First-principles data

According to DD-r2SCAN, interstitial Ir in diamond cubic Si (Fd-3m) (in its lowest form at each charge) (remark: the spin is unsure) has a P_min (q = +1, EF at VBM), lowest principal value of the elastic dipole tensor Pij (P > 0 for expansion) of 3.4 eV, a median eigenvalue of Pij for q = +1 and EF = Ev (positive = lattice expansion) of 7.1 eV and a maximum eigenvalue of the elastic dipole tensor Pij for q = +1 and EF = E_VBM (positive = expansive) of 14.8 eV. According to DD-r2SCAN, Mg on Ga's site next to interstitial H in β-Ga2O3 (C2/m) (in its lowest form at each charge) (remark: the supercell may bias an open shell's anisotropy; not checked against measurements) has a P_min (q = +1, EF at VBM), lowest principal value of the elastic dipole tensor Pij (P > 0 for expansion) of 3.2 eV, a median eigenvalue of Pij for q = +1 and EF = Ev (positive = lattice expansion) of 7.0 eV and a maximum eigenvalue of the elastic dipole tensor Pij for q = +1 and EF = E_VBM (positive = expansive) of 10.7 eV. According to HSE06 hybrid DFT, Mg on Zn's site next to a vacancy of Zn in wurtzite ZnO (P63mc) (in the lowest form on its migration path) (remark: a rival form or path lies close; not checked against measurements) has a P_min (q = -2, EF at VBM), lowest principal value of the elastic dipole tensor Pij (P > 0 for expansion) of 1.3 eV, a median eigenvalue of Pij for q = -2 and EF = Ev (positive = lattice expansion) of 2.1 eV and a maximum eigenvalue of the elastic dipole tensor Pij for q = -2 and EF = E_VBM (positive = expansive) of 2.1 eV. According to r2SCAN meta-GGA, a pair made of a B substitutional and a Si substitutional in diamond (C) (ground-state configuration in each charge state) (remark: the pair may not be bound) has a P_min (q = -1, EF at VBM), lowest principal value of the elastic dipole tensor Pij (P > 0 for expansion) of 30.3 eV, a median eigenvalue of Pij for q = -1 and EF = Ev (positive = lattice expansion) of 30.3 eV and a maximum eigenvalue of the elastic dipole tensor Pij for q = -1 and EF = E_VBM (positive = expansive) of 30.9 eV. At the HSE06 hybrid DFT level, a pair made of a C substitutional on N and a Ge substitutional on Al in wurtzite AlN (ground-state configuration in each charge state) (remark: not checked against measurements) shows a P_min (q = -2, EF at VBM), lowest principal value of the elastic dipole tensor Pij (P > 0 for expansion) of 8.2 eV, a median eigenvalue of Pij for q = -2 and EF = Ev (positive = lattice expansion) of 20.9 eV and a maximum eigenvalue of the elastic dipole tensor Pij for q = -2 and EF = E_VBM (positive = expansive) of 21.4 eV. According to HSE06 hybrid DFT, the S interstitial in monoclinic HfO₂ (P2₁/c) (in the energetically most favorable arrangement on its migration route) (remark: a rival form or path lies close; not checked against measurements) has a P_min (q = +2, EF at VBM), lowest principal value of the elastic dipole tensor Pij (P > 0 for expansion) of 10.1 eV, a median eigenvalue of Pij for q = +2 and EF = Ev (positive = lattice expansion) of 12.6 eV and a maximum eigenvalue of the elastic dipole tensor Pij for q = +2 and EF = E_VBM (positive = expansive) of 20.7 eV. At the HSE06 hybrid DFT level, a pair made of a Si monovacancy and the O interstitial in 4H-SiC (ground-state configuration in each charge state) (remark: not checked against measurements) shows a P_min (q = -1, EF at VBM), lowest principal value of the elastic dipole tensor Pij (P > 0 for expansion) of -14.8 eV, a median eigenvalue of Pij for q = -1 and EF = Ev (positive = lattice expansion) of 6.3 eV and a maximum eigenvalue of the elastic dipole tensor Pij for q = -1 and EF = E_VBM (positive = expansive) of 13.9 eV. At the HSE06 hybrid DFT level, a pair made of a B substitutional on Si and a C substitutional on N in β-Si₃N₄ (P6₃/m) (ground-state configuration in each charge state) (remark: the supercell may bias an open shell's anisotropy; not checked against measurements) shows a P_min (q = +1, EF at VBM), lowest principal value of the elastic dipole tensor Pij (P > 0 for expansion) of -24.8 eV, a median eigenvalue of Pij for q = +1 and EF = Ev (positive = lattice expansion) of 2.6 eV and a maximum eigenvalue of the elastic dipole tensor Pij for q = +1 and EF = E_VBM (positive = expansive) of 8.6 eV.